Crystal  Space group  System  Theory  Remark  Isotropic ⁴⁵Sc hyperfine coupling constant A<sub>iso</sub> [MHz]  Axial anisotropic part b of the scandium-45 hyperfine tensor (A∥ = a + 2b) [MHz]
4H-SiC  P63mc  P on Si's site next to Sc on Si's site, 4H polytype, charge +1, spin 1/2, on the quasi-cubic site of Si and the quasi-cubic site of Si, about C1 symmetry, nucleus: Sc with 5 C at 2.09 to 2.93 Å, part of the defect, 2.15 Å from the atom with the most spin  r2SCAN on HSE06 geometries  transition-metal guests' couplings missed their lab check; rough, as it's sensitive to the k-mesh  38.2  30.1